First-principles data

With harmonic transition-state theory on rev-vdW-DF2, we obtain for the reaction CO* → C* + O* on Mo(110) precovered with 8.9 C per nm² (1.12 nm² cell) (remark: this method missed its lab check on clean surfaces' barriers; the layer has a lower arrangement that the search missed; the surface itself rearranges; the layer rearranges into a higher form than its reference, and a lower one may exist; may include a further rebuilding of the surface; any barrier to entering the layer is left out) a log10 of the reactive sticking probability at 300 °C, assuming no blocking by the layer of 0.0.
With harmonic transition-state theory on RPBE//rev-vdW-DF2, we obtain for the reaction Ru(EtCp)(dmpd)* → Ru(CH3C(CH)CHC(CH2)CH3)(EtCp)* + H* on Ru(0001) precovered with 1.3 (EtCp) per nm² (1.59 nm² cell, dmpd: 2,4-dimethylpentadienyl) (remark: the barrier may be too high, as the path starts above the reactants' lowest state; any barrier to entering the layer is left out; may be too fast, as any rise to the separated fragments isn't counted) a log10 of the reactive sticking probability at 300 °C, assuming no blocking by the layer of -26.9.
With harmonic transition-state theory on RPBE//rev-vdW-DF2, we obtain for Rh(CH2CHCH2)3(ads) → Rh(CH2CHCH2)2(CH2CHCH)(ads) + H(ads) on Rh(111) at an O precoverage of 5.1 nm⁻² (slab cell with a surface area of 1.57 nm²) (remark: any barrier to entering the layer is left out; may be too fast, as any rise to the separated fragments isn't counted) a log10 of the reactive sticking probability at 300 °C, assuming no blocking by the layer of -15.2.
With harmonic transition-state theory on RPBE//rev-vdW-DF2, we obtain for *Al(C2H5)3 decomposition to *Al(C2H5)2 + *C2H5 over the Al-terminated (001) facet of θ-phase CuAl2 with C2H5 preadsorbed at 6.2 nm⁻² (slab cell with a surface area of 1.46 nm²) (remark: the surface itself rearranges; the layer rearranges into a higher form than its reference, and a lower one may exist; may be too fast, as any rise to the separated fragments isn't counted) a log10 of the reactive sticking probability at 300 °C, assuming no blocking by the layer of -52.2.
With harmonic transition-state theory on r2SCAN+rVV10//rev-vdW-DF2, we obtain for the reaction MoOCl4* → MoOCl3* + Cl* on Si-terminated tetragonal MoSi2(112) precovered with 16.9 Si per nm² (1.24 nm² cell) (remark: the same calculation in rev-vdW-DF2 missed its lab check on clean surfaces' barriers; the layer has a lower arrangement that the search missed; the saddle has no imaginary mode on a rigid slab; the surface itself rearranges; counts from the reactant's rearranged layer; the saddle is mainly another motion than the bond's breaking; may be too fast, as any rise to the separated fragments isn't counted) a log10 of the reaction probability per incident gas molecule at 300 °C of 0.0.
With harmonic transition-state theory on optB88-vdW//rev-vdW-DF2, we obtain for the elementary step NH3* → NH2* + H* on EtCp-covered Ir(111) (1.9 EtCp nm⁻²) (slab cell with a surface area of 1.61 nm²) (remark: the same calculation in rev-vdW-DF2 missed its lab check on clean surfaces' barriers; any barrier to entering the layer is left out) a log10 of the reactive sticking probability at 300 °C, assuming no blocking by the layer of -4.9.